First-principles data

Q: What does r²SCAN give for Al2C [P-3m1]?
A: The V/N is 12.2 Å^3/atom.